## single K atom on freestanding monolayer 1H-MoS2 with one Mo and its six coordinating S atoms removed, at the top of the penetration barrier
r2SCAN+rVV10 results
out-of-plane distance from the center plane of the sheet: 0.00 Å
q_Bader(K): 0.67 e
atomic moment of potassium by Hirshfeld analysis: 0.16 μB
total spin moment of the cell: 5 μB
shortest K–Mo distance d_min: 3.18 Å
distortion energy of the sheet: 0.16 eV

## exchange reaction WCl6(g) + SiH2Cl2(g) → WHCl5(g) + SiHCl3(g)
transition-state theory with Eckart tunneling on ωB97M-V//ωB97X-D3(BJ) results
remark: not checked against measurements
log10 per-collision reaction probability (HPL, 100 °C): -17.4
log10 per-collision reaction probability (HPL, 200 °C): -14.8
log10 per-collision reaction probability (HPL, 300 °C): -13.2
log10 per-collision reaction probability (HPL, 400 °C): -12.0

## a-Ta2O5 with an OH site density of 4.7 sites/nm², MoCl5 adsorbed on a full inhibitor layer of butylphosphonic acid (bound by BuPO3H2 + OH* → PC4H10O3* + H2O; 4.7 per nm²), less one molecule per cell,, simulation cell cross-section 1.27 nm²
optB88-vdW//r2SCAN+rVV10 results
remark: not checked against measurements; includes a rearrangement of the surface; one patch of a glass that a learned potential made; the reference layer relaxed to a lower form; the slab has a lower form
ΔE_ads for the molecularly adsorbed state (negative = stable): -1.29 eV

## film of 4 MoSe2 monolayers stacked AbA, BcB, CaC, AcA from bottom to top, anion positions in capital letters, lowest atomic plane first
rev-vdW-DF2 with spin-orbit coupling results
remark: not checked against measurements
calculated energy gap: 0.9 eV

## splitting of CH3C(O)2CHC(CH3)O* into co-products CH3C(CH)O* and CH3C(O)O* on the (111) face of nickel
harmonic transition-state theory on RPBE//rev-vdW-DF2 results
log10(k_f/s⁻¹) at 200 °C: 11.8
log10(k_f/s⁻¹) at 300 °C: 12.1
log10(k_f/s⁻¹) at 400 °C: 12.3
log₁₀(k_−1/s⁻¹), reverse step, per site with θ = 1 for each reacting adsorbate, T = 300 °C: -7.2

## AlCl3 adsorbed on the Cl-precovered (7.5 nm⁻²), Al/Ni-terminated NiAl(110) surface, cell cross-section 0.94 nm^2
rev-vdW-DF2 results
remark: this method missed its lab check on clean surfaces; the layer rearranges into a higher form than its reference, and a lower one may exist; an adsorbed state may be short-lived
E_ads (negative if bound): -0.50 eV
ΔΔE_ads vs. clean surface (positive = weaker binding): 1.19 eV

## dissociative ionization of gas-phase CrBr2 by electron impact to give CrBr⁺ + Br + 2e⁻
r2SCAN-D4//ωB97X-D3(BJ) results
remark: not checked against measurements; an electronic state is unsure
thermodynamic threshold energy at 0 K: 11.51 eV

## isolated neutral Zr–Pt diatomic system, lowest-lying state found, unrestricted orbitals
scalar-relativistic r2SCAN results
S² expectation value at an internuclear distance of 0.8 Å: 2.05
S² expectation value at an internuclear distance of 0.9 Å: 2.03
S² expectation value at an internuclear distance of 1 Å: 2.02
S² expectation value at an internuclear distance of 1.1 Å: 2.02
S² expectation value at an internuclear distance of 1.2 Å: 2.02
S² expectation value at an internuclear distance of 1.3 Å: 2.01

## interstitial H in a stack of monoclinic HfO2(001) between TaN(001) electrodes, 8.6 Å from the electrode's outer plane at interface 1, in the monoclinic HfO2, 7.5×10¹³ per cm²
r2SCAN results
remark: one site in one model; only one void was searched; not checked against measurements
ΔE_f at the gate-electrode Fermi level, H2 molecules as reference: 0.12 eV

## clean Si(100)-p(2×2) surface with asymmetric dimers, C atom (in CH3; bonded to 3 H, and to Si of the surface) of reacted AlMe3 (split into C2H6Al (on Si) and CH3 (on Si)), surface concentration Γ = 0.85 nm⁻²
HSE06 ΔSCF on r2SCAN+rVV10 geometries results
remark: its lab check passed, but had no case like this; other products may be lower
E_B(C 1s) (adsorbate-free surface E_vac = 0, calibrated to one experimental line): 288.91 eV

## amorphous HfO2 with 6.7 OH per nm², reaction O-H* + HfCp2Me2 → O-Hf(C5H5)2Me* + CH4 (HfCp2Me2 = bis(cyclopentadienyl)dimethylhafnium) at a full inhibitor layer of acetylacetone (enol) (bound by Hacac + OH* → C5H7O2* + H2O; 3.3 per nm²), 1.19 nm² cell, gas at 10 Pa
transition-state theory on r2SCAN+rVV10 results
remark: not checked against measurements; a surface atom is drawn up, over an unknown barrier; an unconfirmed saddle; one patch of a glass that a learned potential made; with estimated vibrations
log10 of the first-order pre-exponential factor for reaction of the adsorbed species in s⁻¹ at 250 °C: 11.3
log k (base 10, k in s⁻¹) for the surface reaction from the adsorbed state at 250 °C: -11.4

## a-InGaZnO4 at a low density of 4.75 g/cm³, O atom (bonded to 1 In and 2 Zn; 3.99 Å from the defect) at interstitial H (charge -1; as H on metal; nearest metals Ga at 1.6 Å, Ga at 3.3 Å, Zn at 3.5 Å, Zn at 3.5 Å and Ga at 3.6 Å)
r2SCAN results
remark: such values missed their lab check; a learned potential made the glass; usually not the lowest form at this charge; includes a lasting rearrangement of the glass
¹⁷O quadrupolar coupling constant C_Q: 4.44 MHz
EFG asymmetry parameter η: 0.36